Within HSE06 hybrid DFT, a Hg-on-In substitution (HgIn) in double perovskite Ba₂InSbO₆ (1 of 4 replaced) (remark: doubtful) is found to have a calculated max. energy gap near EF of 1.825 eV, a total magnetic moment per cell of 0.250 μ_B and a largest atomic spin magnetic moment of 0.044 μ_B.

InGa₆P₇ (R3m, rhombohedral) was studied in r2SCAN meta-GGA, where its calculated max. energy gap near EF equals 1.540 eV and its calculated occupied-unoccupied gap equals 1.540 eV.